First-principles data

When lanthanum antimonide (space group #194) is calculated with PET-OMat-S (machine-learned potential), the structural energy difference relative to the P4/mmm form is -103.6 meV per atom. We ran hybrid DFT (HSE06) on MgY2Ag (space group #225) (remark: doubtful: it includes the strain energy of another functional's geometry) and found that its structural energy difference relative to the P4/mmm form is 47.23 meV per atom. We ran OFR2 on Pb2HfNbO6 (space group #225) (remark: doubtful: it includes the strain energy of another functional's geometry) and found that its structural energy difference relative to the P4/mmm form is 5.94 meV per atom. When L10 CoNi (optimized from a Cmmm geometry) is calculated with LAK (remark: doubtful: it includes the strain energy of another functional's geometry), the structural energy difference relative to the P4/mmm form is -0.25 meV per atom.